Computed values

formula; system; functional; remark; transition level above valence band of Si (+1/0) [eV]
Si dangling bond (backed by two Si and one O) near the interface of SiO2 on Si(001) under 1.5% biaxial compression; Si side of interface 2, d = 0.8 Å; HISS; "one site in one model; the same calculation in HSE06 failed its lab check"; 0.60